Formula; Symmetry; System; Method; Energy of formation [eV/atom]
K4Ga13GeSb4P5; I-4; no spin; r2SCAN; -0.37
Y3InN3; P4/mmm, tetragonal; -; r2SCAN; -1.54